First-principles data

When CsKGeF6 (space group P3m1) is calculated with r²SCAN+D3(BJ) (remark: doubtful: it includes the strain energy of another functional's geometry), the mixing energy relative to K2GeF6 and Cs2GeF6 in the P-3 structure is 24.02 meV atom⁻¹.